Calculated properties

Crystal & Symmetry & Case & Theory & Result \\
\hline
K2Si & R-3m & (10-10) surface & r2SCAN+rVV10 & surface energy 0.28 J/m2 \\
Sn$_{6}$Co$_{4}$Gd & I$\bar{4}$2m & - & r²SCAN & largest atomic moment 7.12 μB; magnetisation 0.50 T; size of the spin polarisation at Fermi level 5 %; lead of parallel spins over the best other order 46 meV per magnetic atom \\